DFT results

r²SCAN run on Ti9Au2Si2C6 (R-3m) finished: density = 6.65 g/cm³, energy above competing phases = -2 meV/atom, cohesive energy = 6.35 eV/atom, states at Fermi level = 0.41 per eV per atom
r²SCAN run on YB6 (Pm-3m) finished: density = 3.73 g/cm³, energy above competing phases = 15 meV/atom, states at Fermi level = 0.11 per eV per atom [expt.: density = 3.723 g/cm³ (X-ray density)]